the first intermediate in the aqueous cleavage of the Si-H bond of Si(SiH3)(CH3)(OH)-H (a cluster model of silicon with carbon) by F⁻ (3 further explicit waters, etchant at 1 mol/L, associative path; at this point: adduct) was studied in ωB97M-V/SMD//B3LYP-D4, where its WBI of the Si–H bond to the leaving group equals 0.89, its intrinsic atomic orbital (IAO) charge on the Si center equals 1.10 e, its leaving-hydrogen IAO charge equals -0.20 e and its Si-F Wiberg bond order (new bond) equals 0.33.
Within ωB97M-V/SMD//B3LYP-D4, the second transition state in the aqueous cleavage of the Si-H bond of SiHF2-H by HF (3 further explicit waters, etchant at 1 mol/L, associative path; at this point: Si-H breaks and H transfer) is found to have a WBI of the Si–H bond to the leaving group of 0.33, an intrinsic atomic orbital (IAO) charge on the Si center of 1.72 e and a leaving-hydrogen IAO charge of -0.23 e.
Within ωB97M-V/SMD//B3LYP-D4, the first transition state in the aqueous cleavage of the Si-H bond of SiH(SiH3)2-H (a cluster model of silicon) by OH⁻ with N(CH3)4⁺ (3 further explicit waters, etchant at 1 mol/L, its parts already together, associative path; at this point: Si-O forms) is found to have a WBI of the Si–H bond to the leaving group of 0.82, an intrinsic atomic orbital (IAO) charge on the Si center of 0.30 e, a leaving-hydrogen IAO charge of -0.25 e and a Wiberg bond index of the forming Si–O bond of 0.20.
Within ωB97M-V/SMD//B3LYP-D4, aqueous Si(OSiH3)(SiH3)2-H (before any attack on the bond shown by the dash) is found to have a WBI of the Si–H bond to the leaving group of 0.92, an intrinsic atomic orbital (IAO) charge on the Si center of 0.69 e, a leaving-hydrogen IAO charge of -0.14 e, an orbital energy of the HOMO of -9.360 eV and an ε_LUMO (orbital may be diffuse) of 0.817 eV.
Within ωB97M-V/SMD//B3LYP-D4, the intermediate in the aqueous oxidation of the Si-H bond of Si(OSiH3)3-H (a cluster model of silicon's native oxide) by HOCl (3 further explicit waters, etchant at 1 mol/L, multistep oxidation; at this point: adduct) is found to have a WBI of the Si–H bond to the leaving group of 0.79, an intrinsic atomic orbital (IAO) charge on the Si center of 1.60 e and a leaving-hydrogen IAO charge of -0.22 e.
Within ωB97M-V/SMD//B3LYP-D4, aqueous Si-H at a corner of a ten-atom cage cut from silicon and capped with H, as on a (111) face (before any attack on the bond shown by the dash) is found to have a WBI of the Si–H bond to the leaving group of 0.96, an intrinsic atomic orbital (IAO) charge on the Si center of 0.03 e, a leaving-hydrogen IAO charge of -0.08 e, an orbital energy of the HOMO of -9.508 eV and an ε_LUMO (orbital may be diffuse) of 0.382 eV.
the first transition state in the aqueous cleavage of the Si-H bond of Si(AsH2)(SiH3)(OH)-H (a cluster model of silicon with arsenic) by OH⁻ (3 further explicit waters, etchant at 1 mol/L, associative path; at this point: Si-O forms) was studied in ωB97M-V/SMD//B3LYP-D4, where its WBI of the Si–H bond to the leaving group equals 0.84, its intrinsic atomic orbital (IAO) charge on the Si center equals 0.82 e, its leaving-hydrogen IAO charge equals -0.22 e and its Wiberg bond index of the forming Si–O bond equals 0.17.
Within ωB97M-V/SMD//B3LYP-D4, the first transition state in the aqueous cleavage of the Si-H bond of Si(SiH3)3-H (a cluster model of silicon) by water (helped by F⁻) (3 further explicit waters, etchant at 1 mol/L, associative path; at this point: Si-O forms and 2 H transfers) is found to have a WBI of the Si–H bond to the leaving group of 0.91, an intrinsic atomic orbital (IAO) charge on the Si center of 0.25 e, a leaving-hydrogen IAO charge of -0.14 e and a Wiberg bond index of the forming Si–O bond of 0.25.
Within ωB97M-V/SMD//B3LYP-D4, the transition state in the aqueous oxidation of the Si-H bond of Si(GeH3)3-H (a cluster model of SiGe) by peracetic acid (3 further explicit waters, etchant at 1 mol/L, one-step oxidation; at this point: Si-O forms, H-O forms, Si-H breaks, O-O breaks and H transfer) (remark: probably too high, as this functional overestimates saddles with a long O-O bond) is found to have a WBI of the Si–H bond to the leaving group of 0.64, an intrinsic atomic orbital (IAO) charge on the Si center of 0.17 e, a leaving-hydrogen IAO charge of 0.00 e and a Wiberg bond index of the forming Si–O bond of 0.11.
Within ωB97M-V/SMD//B3LYP-D4, the first transition state in the aqueous oxidation of the Si-H bond of Si-H at a corner of a ten-atom cage cut from silicon and capped with H, as on a (111) face (a cluster model of silicon) by HO2⁻ (3 further explicit waters, etchant at 1 mol/L, multistep oxidation; at this point: Si-O forms) is found to have a WBI of the Si–H bond to the leaving group of 0.90, an intrinsic atomic orbital (IAO) charge on the Si center of 0.23 e, a leaving-hydrogen IAO charge of -0.13 e and a Wiberg bond index of the forming Si–O bond of 0.22.
the second transition state in the aqueous cleavage of the Si-H bond of Si(SiH3)2(OH)-H (a cluster model of silicon) by F⁻ (3 further explicit waters, etchant at 1 mol/L, associative path; at this point: Si-H breaks and 2 H transfers) was studied in ωB97M-V/SMD//B3LYP-D4, where its WBI of the Si–H bond to the leaving group equals 0.19, its intrinsic atomic orbital (IAO) charge on the Si center equals 1.05 e and its leaving-hydrogen IAO charge equals -0.31 e.
the intermediate in the aqueous oxidation of the Si-H bond of SiH(GeH3)F-H (a cluster model of SiGe) by H2O2 (3 further explicit waters, etchant at 1 mol/L, multistep oxidation; at this point: adduct) was studied in ωB97M-V/SMD//B3LYP-D4, where its WBI of the Si–H bond to the leaving group equals 0.90, its intrinsic atomic orbital (IAO) charge on the Si center equals 0.96 e, its leaving-hydrogen IAO charge equals -0.19 e and its Si-O Wiberg bond order (new bond) equals 0.41.
the second transition state in the aqueous cleavage of the Si-H bond of Si(OH)F2-H by HF (3 further explicit waters, etchant at 1 mol/L, associative path; at this point: Si-H breaks and 2 H transfers) was studied in ωB97M-V/SMD//B3LYP-D4, where its WBI of the Si–H bond to the leaving group equals 0.33, its intrinsic atomic orbital (IAO) charge on the Si center equals 1.97 e and its leaving-hydrogen IAO charge equals -0.25 e.
Within ωB97M-V/SMD//B3LYP-D4, the second transition state in the aqueous cleavage of the Si-H bond of Si(OSiH3)(SiH3)2-H (a cluster model of silicon's native oxide) by HF (3 further explicit waters, etchant at 1 mol/L, associative path; at this point: Si-H breaks and H transfer) is found to have a WBI of the Si–H bond to the leaving group of 0.38, an intrinsic atomic orbital (IAO) charge on the Si center of 0.95 e and a leaving-hydrogen IAO charge of -0.32 e.
Within ωB97M-V/SMD//B3LYP-D4, the second transition state in the aqueous cleavage of the Si-H bond of SiF3-H by HF2⁻ (3 further explicit waters, etchant at 1 mol/L, associative path; at this point: Si-F forms and 2 H transfers) is found to have a WBI of the Si–H bond to the leaving group of 0.80, an intrinsic atomic orbital (IAO) charge on the Si center of 1.78 e, a leaving-hydrogen IAO charge of -0.29 e and a Wiberg bond index of the forming Si–F bond of 0.18.
the first transition state in the aqueous cleavage of the Si-H bond of SiH-H on an edge of a ten-atom cage cut from silicon and capped with H, as on a (100) face (a cluster model of silicon) by HF (3 further explicit waters, etchant at 1 mol/L, associative path; at this point: Si-F forms and 2 H transfers) was studied in ωB97M-V/SMD//B3LYP-D4, where its WBI of the Si–H bond to the leaving group equals 0.91, its intrinsic atomic orbital (IAO) charge on the Si center equals 0.54 e, its leaving-hydrogen IAO charge equals -0.15 e and its Wiberg bond index of the forming Si–F bond equals 0.27.
the intermediate in the aqueous cleavage of the Si-H bond of Si(SiH3)3-H (a cluster model of silicon) by HF2⁻ (3 further explicit waters, etchant at 1 mol/L, associative path; at this point: adduct) was studied in ωB97M-V/SMD//B3LYP-D4, where its WBI of the Si–H bond to the leaving group equals 0.90, its intrinsic atomic orbital (IAO) charge on the Si center equals 0.34 e, its leaving-hydrogen IAO charge equals -0.14 e and its Si-F Wiberg bond order (new bond) equals 0.25.
the first transition state in the aqueous cleavage of the Si-H bond of Si(OH)2F-H by F⁻ (3 further explicit waters, etchant at 1 mol/L, associative path; at this point: Si-F forms) was studied in ωB97M-V/SMD//B3LYP-D4, where its WBI of the Si–H bond to the leaving group equals 0.82, its intrinsic atomic orbital (IAO) charge on the Si center equals 1.72 e, its leaving-hydrogen IAO charge equals -0.25 e and its Wiberg bond index of the forming Si–F bond equals 0.19.
the intermediate in the aqueous oxidation of the Si-H bond of Si(OSiH3)3-H (a cluster model of silicon's native oxide) by H2O2 with HF (3 further explicit waters, etchant at 1 mol/L, its parts already together, multistep oxidation; at this point: adduct) was studied in ωB97M-V/SMD//B3LYP-D4, where its WBI of the Si–H bond to the leaving group equals 0.81, its intrinsic atomic orbital (IAO) charge on the Si center equals 1.60 e and its leaving-hydrogen IAO charge equals -0.21 e.
Within ωB97M-V/SMD//B3LYP-D4, the intermediate in the aqueous cleavage of the Si-H bond of SiH(SiH3)2-H (a cluster model of silicon) by water (helped by HF) (3 further explicit waters, etchant at 1 mol/L, associative path; at this point: adduct) is found to have a WBI of the Si–H bond to the leaving group of 0.60, an intrinsic atomic orbital (IAO) charge on the Si center of 0.46 e, a leaving-hydrogen IAO charge of -0.30 e and a Si-O Wiberg bond order (new bond) of 0.38.
the second transition state in the aqueous cleavage of the Si-H bond of Si(BH3⁻)(SiH3)(OH)-H (a cluster model of silicon with boron) by F⁻ (3 further explicit waters, etchant at 1 mol/L, associative path; at this point: Si-H breaks and 2 H transfers) was studied in ωB97M-V/SMD//B3LYP-D4 (remark: continuum solvation is poor at so high a charge), where its WBI of the Si–H bond to the leaving group equals 0.16, its intrinsic atomic orbital (IAO) charge on the Si center equals 1.17 e and its leaving-hydrogen IAO charge equals -0.48 e.
the first transition state in the aqueous cleavage of the Si-H bond of Si-H at a corner of a ten-atom cage cut from silicon and capped with H, as on a (111) face (a cluster model of silicon) by OH⁻ (3 further explicit waters, etchant at 1 mol/L, associative path; at this point: Si-O forms) was studied in ωB97M-V/SMD//B3LYP-D4, where its WBI of the Si–H bond to the leaving group equals 0.94, its intrinsic atomic orbital (IAO) charge on the Si center equals 0.16 e, its leaving-hydrogen IAO charge equals -0.10 e and its Wiberg bond index of the forming Si–O bond equals 0.11.
the intermediate in the aqueous cleavage of the Si-H bond of Si(GeH3)2(SiH3)-H (a cluster model of SiGe) by F⁻ (3 further explicit waters, etchant at 1 mol/L, associative path; at this point: adduct) was studied in ωB97M-V/SMD//B3LYP-D4, where its WBI of the Si–H bond to the leaving group equals 0.91, its intrinsic atomic orbital (IAO) charge on the Si center equals 0.41 e, its leaving-hydrogen IAO charge equals -0.14 e and its Si-F Wiberg bond order (new bond) equals 0.27.
the first intermediate in the aqueous cleavage of the Si-H bond of Si(OH)3-H by F⁻ (3 further explicit waters, etchant at 1 mol/L, associative path; at this point: adduct) was studied in ωB97M-V/SMD//B3LYP-D4, where its WBI of the Si–H bond to the leaving group equals 0.81, its intrinsic atomic orbital (IAO) charge on the Si center equals 1.67 e, its leaving-hydrogen IAO charge equals -0.27 e and its Si-F Wiberg bond order (new bond) equals 0.45.
the first transition state in the aqueous cleavage of the Si-H bond of Si(SiH3)3-H (a cluster model of silicon) by HF2⁻ with NH4⁺ (3 further explicit waters, etchant at 1 mol/L, its parts already together, associative path; at this point: Si-F forms) was studied in ωB97M-V/SMD//B3LYP-D4, where its WBI of the Si–H bond to the leaving group equals 0.93, its intrinsic atomic orbital (IAO) charge on the Si center equals 0.23 e, its leaving-hydrogen IAO charge equals -0.13 e and its Wiberg bond index of the forming Si–F bond equals 0.16.
Within ωB97M-V/SMD//B3LYP-D4, the intermediate in the aqueous oxidation of the Si-H bond of Si(OSiH3)3-H (a cluster model of silicon's native oxide) by H2O2 with NH3 (3 further explicit waters, etchant at 1 mol/L, its parts already together, multistep oxidation; at this point: adduct) is found to have a WBI of the Si–H bond to the leaving group of 0.80, an intrinsic atomic orbital (IAO) charge on the Si center of 1.60 e and a leaving-hydrogen IAO charge of -0.23 e.
Within ωB97M-V/SMD//B3LYP-D4, the first transition state in the aqueous cleavage of the Si-H bond of Si(GeH3)2F-H (a cluster model of SiGe) by OH⁻ (3 further explicit waters, etchant at 1 mol/L, associative path; at this point: Si-O forms and 2 H transfers) is found to have a WBI of the Si–H bond to the leaving group of 0.92, an intrinsic atomic orbital (IAO) charge on the Si center of 0.80 e, a leaving-hydrogen IAO charge of -0.15 e and a Wiberg bond index of the forming Si–O bond of 0.14.
Si(SiH3)(NH2)(OH)-H in water (prior to attack on the bond marked by the dash) was studied in ωB97M-V/SMD//B3LYP-D4, where its WBI of the Si–H bond to the leaving group equals 0.90, its intrinsic atomic orbital (IAO) charge on the Si center equals 1.16 e, its leaving-hydrogen IAO charge equals -0.18 e, its orbital energy of the HOMO equals -9.771 eV and its ε_LUMO (orbital may be diffuse) equals 0.969 eV.
Within ωB97M-V/SMD//B3LYP-D4, the first transition state in the aqueous cleavage of the Si-H bond of SiH-H on an edge of a ten-atom cage cut from silicon and capped with H, as on a (100) face (a cluster model of silicon) by HF2⁻ (3 further explicit waters, etchant at 1 mol/L, associative path; at this point: Si-F forms) (remark: a structure keeps a stray imaginary mode; the vibrations don't confirm a saddle) is found to have a WBI of the Si–H bond to the leaving group of 0.81, an intrinsic atomic orbital (IAO) charge on the Si center of 0.40 e, a leaving-hydrogen IAO charge of -0.26 e and a Wiberg bond index of the forming Si–F bond of 0.21.
the third transition state in the aqueous oxidation of the Si-H bond of Si(SiH3)(NH2)(OH)-H (a cluster model of silicon with nitrogen) by H2O2 (3 further explicit waters, etchant at 1 mol/L, multistep oxidation; at this point: H-O forms, Si-H breaks, O-O breaks and 2 H transfers) was studied in ωB97M-V/SMD//B3LYP-D4 (remark: probably too high, as this functional overestimates saddles with a long O-O bond), where its WBI of the Si–H bond to the leaving group equals 0.49, its intrinsic atomic orbital (IAO) charge on the Si center equals 1.28 e and its leaving-hydrogen IAO charge equals -0.13 e.
Within ωB97M-V/SMD//B3LYP-D4, the intermediate in the aqueous oxidation of the Si-H bond of Si(OSiH3)2(SiH3)-H (a cluster model of silicon's native oxide) by HO2⁻ (3 further explicit waters, etchant at 1 mol/L, multistep oxidation; at this point: adduct) is found to have a WBI of the Si–H bond to the leaving group of 0.84, an intrinsic atomic orbital (IAO) charge on the Si center of 1.23 e and a leaving-hydrogen IAO charge of -0.23 e.
the first intermediate in the aqueous cleavage of the Si-H bond of Si(SiH3)F2-H (a cluster model of silicon) by HF2⁻ (3 further explicit waters, etchant at 1 mol/L, associative path; at this point: adduct) was studied in ωB97M-V/SMD//B3LYP-D4, where its WBI of the Si–H bond to the leaving group equals 0.87, its intrinsic atomic orbital (IAO) charge on the Si center equals 1.34 e and its leaving-hydrogen IAO charge equals -0.21 e.